GGA-PBEsol run on Bi2Sb4O8S [P-1] finished: mean Sb–neighbor distance (5 nearest neighbors) = 2.309 Å